LDA predicts that CaI6Sr2 [C2/m, no. 12] (remark: doubtful: it includes the strain energy of another functional's geometry) has a formation energy per atom of -2.02 eV/atom. r2SCAN predicts that Cl6CrMgRb [P312, no. 149] has a formation energy per atom of -1.90 eV/atom. HSE06 predicts that Hf5Se4 [I4/m, no. 87] has a formation energy per atom of -1.05 eV/atom. AM05 predicts that Ag5Cu3 [P4/mmm, no. 123] (remark: doubtful: it includes the strain energy of another functional's geometry) has a formation energy per atom of 0.05 eV/atom. SevenNet-l3i5 (machine-learned potential) gives delafossite CuO2Sc [R-3m, no. 166] a formation energy per atom of -2.38 eV/atom. r2SCAN gives AgCuS3 [C2, no. 5] a formation energy per atom of 0.08 eV/atom. PBEsol predicts that Hf3N5Zr2 [C2/m, no. 12] has a formation energy per atom of -1.98 eV/atom. PBEsol predicts that CoIr2PtSi5 [P3m1, no. 156] has a formation energy per atom of -0.48 eV/atom. MACE-MPA-0 (machine-learned potential) gives CoGeIrV [P4mm, no. 99] a formation energy per atom of -0.21 eV/atom. PBEsol gives IrPd2Ge4 [P-1] (remark: doubtful: it relaxed to a cell whose proportions differ from the given one's by over 8%) a formation energy per atom of -0.36 eV/atom. PBEsol predicts that CdMgSSe2Zn [P1, no. 1] (ordering with P1 symmetry, 50% of pairs unlike) has a formation energy per atom of -0.84 eV/atom. HSE06 gives AgP3O8 [C2/m] a formation energy per atom of -1.93 eV/atom. AM05 gives Al4Ni3Ru2W [P4mm, no. 99] (remark: doubtful: it includes the strain energy of another functional's geometry) a formation energy per atom of -0.51 eV/atom. PBEsol predicts that F6Mg2Sr [C2/m, no. 12] has a formation energy per atom of -3.64 eV/atom. r2SCAN+D3(BJ) gives C10H4F2O2Se [Pnma, no. 62] a formation energy per atom of -0.28 eV/atom. r2SCAN+rVV10 predicts that HfNbSe6Sr2 [P4/mmm, no. 123] (remark: doubtful: it includes the strain energy of another functional's geometry) has a formation energy per atom of -1.46 eV/atom.